Calculated properties

Crystal & Case & Method & Remark & Initial-state Ga 1s core-level binding energy shift relative to the Ga average in the defect-free film [eV] & Initial-state gallium 1s core-electron binding energy minus that of the same atom without the defect [eV] \\
\hline
low-density non-crystalline InGaZnO4 (mass density 5.24 g/cm³) & Ga atom (bonded to 5 O; 3.66 Å from the defect) at an O vacancy holding one H (charge +1; as H on metal; the missing O was bonded to 1 Ga and 2 Zn; nearest metals Ga at 1.6 Å, Zn at 2.0 Å, Zn at 2.1 Å, Zn at 3.4 Å and Ga at 3.6 Å) & r2SCAN & not checked against measurements; a learned potential made the glass; without the cell's charged background, about 0.2 eV higher per unit of positive charge; with the core hole its sign may differ & 0.10 & 0.12 \\